In2S (space group Cmcm), -4.5% biaxial strain in the (001) plane / HSE12s / lowest zone-center optical phonon frequency (negative if imaginary): -67.64 1/cm
monoclinic zinc lead sulfide ZnPb3S4 (space group C2/m, monoclinic) / DFT-r2SCAN (remark: doubtful: it relaxed to a cell whose proportions differ from the given one's by over 8%) / lowest zone-center optical phonon frequency (negative if imaginary): -60.28 1/cm / mean electronic dielectric constant ε∞: 9.657 / directionally averaged long-wavelength refractive index: 3.107
CuSiAsSe (space group R3m) / DFT-r2SCAN / lowest zone-center optical phonon frequency (negative if imaginary): 64.23 1/cm
Na2TiCrS4 (space group P2/m), on the lattice of Na2TiCrSe4 / MACE-MPA-0 (machine-learned potential) / lowest zone-center optical phonon frequency (negative if imaginary): 35.64 1/cm
tetragonal Mg-Y-La compound Mg3Y2La (space group P4/mmm, tetragonal) / MACE-MPA-0 (machine-learned potential) / lowest zone-center optical phonon frequency (negative if imaginary): 69.52 1/cm
monoclinic MgBe2SeS2 (space group Cc, monoclinic), +1.2% uniaxial strain along [001] / DFT-r2SCAN / lowest zone-center optical phonon frequency (negative if imaginary): 95.76 1/cm
tetragonal MgCdSeS (space group I41md, tetragonal) / DFT-PBEsol / lowest zone-center optical phonon frequency (negative if imaginary): 51.56 1/cm
hexagonal molybdenum zinc indium carbide Mo4ZnInC2 (space group P-6m2, hexagonal) / DFT-PBEsol / lowest zone-center optical phonon frequency (negative if imaginary): 71.23 1/cm / e-ph resistivity at room temperature (I ∥ ab): 18.90 μΩ cm / c-axis electron-phonon resistivity at room temperature: 139.7 μΩ cm / electron-phonon interaction constant lambda: 0.508 / conduction-electron mean free path at room temperature: 4.840 nm
cubic Ni-Ag-In compound NiAgIn (space group F-43m, cubic) / optB88-vdW / lowest zone-center optical phonon frequency (negative if imaginary): 131.8 1/cm
tetragonal Ag2CuSiTe4 (space group I-42m, tetragonal), +1% uniaxial strain along [001] / PET-OMAD-S (machine-learned potential) / lowest zone-center optical phonon frequency (negative if imaginary): 41.51 1/cm
rhombohedral nickel silicide Ni3Si2 (space group R-3m, rhombohedral) / MACE-MPA-0 (machine-learned potential) / lowest zone-center optical phonon frequency (negative if imaginary): 65.75 1/cm
rhombohedral magnesium lanthanum tin oxide MgLa2SnO6 (space group R-3, rhombohedral) / PET-OMAD-S+D3(BJ) (machine-learned potential) / lowest zone-center optical phonon frequency (negative if imaginary): 82.22 1/cm
orthorhombic AuI (gold(I) iodide) (space group Cmme, orthorhombic) / rVV10 / lowest zone-center optical phonon frequency (negative if imaginary): 29.37 1/cm
hexagonal calcium gold arsenide CaAuAs (space group P-6m2, hexagonal), +1.5% uniaxial strain along [1-100] / optPBE-vdW / lowest zone-center optical phonon frequency (negative if imaginary): -26.37 1/cm
triclinic N (nitrogen) (space group P-1, triclinic), at 2 GPa / r2SCAN+D3(BJ) / lowest zone-center optical phonon frequency (negative if imaginary): 91.37 1/cm
tetragonal PbGe4C (space group I-4m2, tetragonal), at 3 GPa / DFT-HSE06 / lowest zone-center optical phonon frequency (negative if imaginary): 18.46 1/cm
hexagonal Co-Pt-Ni compound Co4PtNi (space group P6/mmm, hexagonal) / DFT-PBEsol / lowest zone-center optical phonon frequency (negative if imaginary): 54.32 1/cm
orthorhombic cesium thallium chloride Cs2TlCl3 (space group Immm, orthorhombic), +0.75% biaxial strain in the (001) plane / DFT-PBEsol / lowest zone-center optical phonon frequency (negative if imaginary): -53.45 1/cm
rhombohedral manganese hafnium oxide MnHfO3 (space group R-3, rhombohedral), on the lattice of MnPtO3 / MACE-MPA-0 (machine-learned potential) / lowest zone-center optical phonon frequency (negative if imaginary): 118.3 1/cm
Au3Ag2In (space group P-6m2), +1.5% shear strain between [11-20] and [0001] / DFT-r2SCAN / lowest zone-center optical phonon frequency (negative if imaginary): 29.16 1/cm
Li2TeF6 (space group P-31m) / DFT (LDA) / lowest zone-center optical phonon frequency (negative if imaginary): 64.05 1/cm
primitive-mixed CuAu CZTS / DFT-r2SCAN / lowest zone-center optical phonon frequency (negative if imaginary): 69.43 1/cm
tetragonal Mn-Co-Al compound Mn2CoAl3 (space group P4/mmm, tetragonal) / DFT-PBEsol / lowest zone-center optical phonon frequency (negative if imaginary): 158.0 1/cm
tetragonal zinc aluminum sulfide Zn5Al2S8 (space group I-4m2, tetragonal) / DFT-PBEsol / lowest zone-center optical phonon frequency (negative if imaginary): 63.71 1/cm / mean electronic dielectric constant ε∞: 5.781 / Tr(κL)/3 at room temperature: 11.16 W m⁻¹ K⁻¹ / 300 K lattice thermal conductivity (LTC) transverse to the c axis: 10.85 W m⁻¹ K⁻¹ / lattice thermal conductivity parallel to c (300 K): 11.77 W m⁻¹ K⁻¹ / κl,avg (300 K, no isotope scattering): 11.54 W m⁻¹ K⁻¹